| Crystal | Symmetry | Theory | Result |
|---|---|---|---|
| SrAg2GeSe2S2 | C2 | DFT-r2SCAN | mean Bader charge (Ag) 0.34 e; mean Bader charge (Sr) 1.59 e; mean Bader charge (Ge) 1.23 e; mean Bader charge (Se) -0.80 e; mean Bader charge (S) -0.95 e |
| RhPt2Ag | R-3m | DFT-r2SCAN | mean Bader charge (Rh) 0.19 e; mean Bader charge (Pt) -0.19 e; mean Bader charge (Ag) 0.19 e |
| CoNi5Cu2 | I4/mmm | DFT-r2SCAN | mean Bader charge (Co) 0.24 e; mean Bader charge (Ni) -0.05 e; mean Bader charge (Cu) 0.01 e |
| FeNi2Ga3 | P4/mmm | DFT-r2SCAN | mean Bader charge (Fe) 0.08 e; mean Bader charge (Ni) -0.36 e; mean Bader charge (Ga) 0.21 e |
| NaPbB5O9 | P21/c | DFT-r2SCAN | mean Bader charge (Na) 0.90 e; mean Bader charge (Pb) 1.50 e; mean Bader charge (B) 2.43 e; mean Bader charge (O) -1.62 e |
| YAuGe | P63mc | DFT-r2SCAN | mean Bader charge (Y) 1.78 e; mean Bader charge (Au) -1.24 e; mean Bader charge (Ge) -0.54 e |
| Y2Ni3RuAs4 | P-4m2 | DFT-r2SCAN | mean Bader charge (Y) 1.76 e; mean Bader charge (Ni) -0.20 e; mean Bader charge (Ru) -0.47 e; mean Bader charge (As) -0.61 e |
| K2ZnI2Br2 | Ama2 | r2SCAN+rVV10 | mean Bader charge (K) 0.85 e; mean Bader charge (Zn) 0.91 e; mean Bader charge (I) -0.61 e; mean Bader charge (Br) -0.69 e |
| CoNiAs2 | P-3m1 | DFT-r2SCAN | mean Bader charge (Co) 0.17 e; mean Bader charge (Ni) 0.15 e; mean Bader charge (As) -0.16 e |
| La5Bi3 | P63/mcm | r2SCAN+rVV10 | mean Bader charge (La) 1.05 e; mean Bader charge (Bi) -1.69 e |
| Y5Ag2In | I4/mcm | DFT-r2SCAN | mean Bader charge (Y) 1.35 e; mean Bader charge (Ag) -1.95 e; mean Bader charge (In) -2.50 e |
| Sr3Ag4Sn4 | Immm | DFT-r2SCAN | mean Bader charge (Sr) 1.42 e; mean Bader charge (Ag) -0.64 e; mean Bader charge (Sn) -0.42 e |